{"compound": "GaN(10-10), with one NH2 on each top Ga and one H on each top N", "system": "surface Ga atom (bonded to 3 N, and to N of the adsorbate; 1.8 Å below the adsorbate-free surface's top heavy atom) beside the adsorbed product of the step NH2* + aniline → NHPh* + NH3, coverage 1.01 per nm²", "method": "r2SCAN+rVV10", "remark": "the product may have lower forms", "bond length Ga-N [Å]": 1.95, "bond length Ga-N (to the adsorbate) [Å]": 1.90}
{"compound": "reactant complex of the gas-phase reaction Hf(CH3O)(MeCp)2(CH3) + HOSiH2OSiH2OH → Hf(OSiH2OSiH2OH)(MeCp)2(CH3) + CH3OH", "system": "singlet; second reactant: a molecular model of a pair of neighbouring silanols; surface modeled: silica", "method": "r2SCAN-D4//ωB97X-D3(BJ)", "remark": "not checked against measurements", "enthalpy at 298 K relative to the separated reactants [kJ/mol]": -57.2}
{"compound": "amorphous indium-zinc oxide (1:1 In:Zn)", "system": "In atom (bonded to 6 O; 3.94 Å from the defect) at interstitial H (charge -1; as H on metal; nearest metals In at 1.8 Å, In at 2.0 Å, In at 2.9 Å, In at 2.9 Å and In at 3.0 Å)", "method": "LAK on r2SCAN geometries", "remark": "such values missed their lab check, which had only other elements; a learned potential made the glass; usually not the lowest form at this charge", "quadrupole coupling C_Q of ¹¹⁵In [MHz]": -168}
{"compound": "aqueous cleavage of the Si-O bond of Si(OH)3-OC2H5 (a cluster model of deposited SiO2) by HF2⁻", "system": "3 further explicit waters, etchant at 1 mol/L, associative path", "method": "ωB97M-V/SMD//B3LYP-D4", "remark": "this method missed its lab check; the change with temperature is unreliable", "Gibbs energy barrier at 80 °C (largest rise from the reactants or any minimum reached first) [kJ/mol]": 59.8, "log10 of the Eyring rate per bond in s⁻¹ (80 °C, 1 mol/L of etchant)": 4.0}
{"compound": "CaAg2", "space_group": "Imma", "system": "r2SCAN structure, axes a < b < c", "method": "r2SCAN+SOC + Boltzmann transport with a constant mean free path", "remark": "the same calculation in r2SCAN missed its lab check", "ordinary weak-field Hall coefficient at 295 K (negative if electron-like) (field along a) [×10⁻¹⁰ m³/C]": -7.46, "ordinary weak-field Hall coefficient at 295 K (negative if electron-like) (field along b) [×10⁻¹⁰ m³/C]": -2.12, "ordinary weak-field Hall coefficient at 295 K (negative if electron-like) (field along c) [×10⁻¹⁰ m³/C]": -2.88, "ordinary weak-field Hall coefficient at 295 K (negative if electron-like) (averaged over directions) [×10⁻¹⁰ m³/C]": -4.15}
{"compound": "(001)-oriented polar orthorhombic Hf0.5Zr0.5O2 (space group Pca2_1) between short-circuited (110)-oriented molybdenum electrodes", "system": "8 cation planes thick, ordered alloy, bcc Mo strained to fit the film, abrupt single-domain model, polarization counted from cubic fluorite, with Ta in place of all the outermost cations and 1/2 O added for each outermost cation at its top interface, polarized toward the top interface", "method": "PBEsol on r2SCAN+rVV10 geometries", "remark": "not checked against measurements", "shift of the top interface's electron barrier from the stoichiometric interface's [eV]": -0.15}
{"compound": "Ni6 cluster on defective freestanding 1L-MoS2, with 1 of every 16 top-face S atoms missing", "system": "unreacted with the surface", "method": "HSE06+D3(BJ)//r2SCAN+rVV10", "remark": "the same calculation in r2SCAN+rVV10 missed its lab check; the program warned about an electronic state; the flat form isn't level", "energy of the heaped or upright form less the flat-lying form [eV]": -0.72}
{"compound": "amorphous MgSiO3", "system": "reaction Mg-O + HF → Mg-F + H-O of one molecule with one Mg-O bond, at one 2.02 Å bond picked for a low product, with the attacked Mg bonded to 5 O, and the leaving O to 1 Si and 2 Mg at angles of 91° and 137° to the bond", "method": "rev-vdW-DF2 on r2SCAN+rVV10 geometries", "remark": "barely checked against measurements; a learned potential made the glass; other bonds change too; probably about 0.2 eV too low, to judge by coupled cluster on molecules; the search is unsure in glasses with a metal; a higher saddle may lie on the way; counted from a lower form of the glass", "transition-state energy (relative to the free gas and the empty glass) [eV]": -0.02}
{"compound": "tetragonal (P42/nmc) Hf0.5Zr0.5O2 with V on 12.5% of the cation sites and N on 6.25% of the anion sites", "system": "stress-free, one quasi-random Hf14Zr14V4O60N4 cell", "method": "GGA-PBEsol", "remark": "not checked against measurements; the tetragonal cell is distorted, and is tetragonal only on average", "shortest edge of the pseudocubic cell [Å]": 5.037, "middle edge of the pseudocubic cell [Å]": 5.043, "longest edge of the pseudocubic cell [Å]": 5.219}
{"compound": "HCHO* dissociation to CH2* + O* on F/Ir(111) with 13.6 F atoms/nm²", "system": "1.03 nm² cell", "method": "r2SCAN+rVV10//rev-vdW-DF2", "remark": "the same calculation in rev-vdW-DF2 missed its lab check on clean surfaces' barriers; the barrier may be too high, as the path starts above the reactants' lowest state", "activation barrier from the adsorbed reactant [eV]": 1.68, "reverse activation barrier from the separately adsorbed products [eV]": 0.24}
{"compound": "orthorhombic Ni1 Si1", "space_group": "Pnma", "system": "zinc diffusion by exchange with a vacancy, on Si's site, paired with a vacancy of Si, axes b < a < c", "method": "PBEsol on r2SCAN geometries", "remark": "the same calculation in r2SCAN missed its lab check", "activation energy of diffusion at a fixed vacancy concentration [eV]": 1.43}
{"compound": "octafluorocyclobutane adsorbed on TiN(111), with a full layer of O in the places of the next N, and H on one O in three", "system": "coverage 1.08 per nm², intact", "method": "vdW-DF2", "remark": "not checked against measurements; an idealized termination", "adsorption energy (negative if bound) [eV]": -0.42}
{"compound": "amorphous In-Ga-Zn oxide (In:Ga:Zn = 2:1:1)", "system": "O atom (of a hydroxyl; neighbours In at 2.18 Å (which has 5 O), In at 2.28 Å (6 O), In at 2.38 Å (5 O); H at 0.977 Å; 0.98 Å from the defect) at interstitial H (charge +1; as a hydroxyl; nearest metals In at 2.6 Å, Ga at 2.6 Å, In at 2.7 Å, Ga at 2.8 Å and In at 2.8 Å)", "method": "r²SCAN", "remark": "such values missed their lab check; a learned potential made the glass", "quadrupole coupling C_Q of ¹⁷O [MHz]": -5.78, "field-gradient asymmetry η": 0.48}
{"compound": "monoclinic HfO2", "space_group": "P21/c", "system": "interstitial gold atom, net spin 0 μB at charge +3 and 1 μB at charge +2", "method": "r²SCAN", "remark": "one charge is never the lowest (negative U); such energies were too low in their lab check", "vertical emission energy if radiative (electron capture at charge +3) [eV]": 1.84, "vertical photoionization energy (electron release from charge +2) [eV]": 4.29}
{"compound": "H-Si(100) surface (2×1, 1 H on each dimer atom)", "system": "etch step (*Si)2(*SiH)SnF + HF(g) → (*Si)(*SiH)SnF2 + *SiH (HF breaking the Sn-Si back bond; Sn in place of the reacting Si atom), 1.18 nm² cell", "method": "r2SCAN+rVV10", "length of the new Sn-F bond in the product [Å]": 1.94, "length of the new Si-H bond in the product [Å]": 1.49}
{"compound": "GeCl2 on unpassivated, bare Cu(111)", "system": "coverage 1.14 per nm², intact", "method": "r2SCAN+rVV10", "remark": "at best metastable, as a reacted form is lower in r2SCAN+rVV10", "shortest bond from adsorbate Ge to surface Cu [Å]": 2.40, "shortest bond from adsorbate Cl to surface Cu [Å]": 2.37, "largest change in Ge-Cl bond length on adsorption [Å]": 0.207}